Simulation summary

Q: What does r2SCAN meta-GGA give for Pb at the bcc Mo Σ5 (210)[001] symmetric tilt GB (replacing the least crowded molybdenum atom, one solute atom for every 0.89 nm²) (remark: this method missed its lab check)?
A: The segregation energy ΔE_seg from a bulk Mo substitutional site (negative if bound) is -1.49 eV.

Task: estimate the HSE06 on r²SCAN geometries result for an O atom (bonded to 1 In, 1 Ga and 2 Zn; 3.30 Å from the defect) at an O vacancy (charge 0; the missing O was bonded to 3 In and 1 Zn; nearest metals Zn at 1.5 Å, In at 2.1 Å, In at 2.1 Å, In at 2.6 Å and In at 3.5 Å) in amorphous In-Ga-Zn oxide (In:Ga:Zn = 2:1:1) (remark: such values missed their lab check; a learned potential made the glass; it may ionize in a larger cell).
Answer: ¹⁷O quadrupolar coupling constant C_Q 3.06 MHz

Task: estimate the DFT (PBEsol) result for the band of the Si-O stretch of OH bonded to Si (mixed with the motion of the slab's own bonds; the higher in wavenumber of 2 such; one mode per cell) at the reacting site before the step O-HfCl3* + H2O2 → O-HfCl2(OOH)* + HCl (earlier: HfCl4 binds at O-H and loses Cl as HCl) on (101) surface of α-cristobalite SiO₂ with 4.9 Q³ silanols/nm² (1.6 nm² surface cell) (remark: such values missed their lab check in r2SCAN+rVV10).
Answer: harmonic frequency ω 975 cm^-1

Q: What does RPBE//rev-vdW-DF2 give for the loss of one F atom from adsorbed CF₃C(O)CC(CF₃)O to the Rh(100) surface, leaving CF₂C(O)CC(CF₃)O* and F* (remark: not checked against measurements)?
A: The surface reaction energy ΔE, each adsorbate in its own cell is 0.15 eV.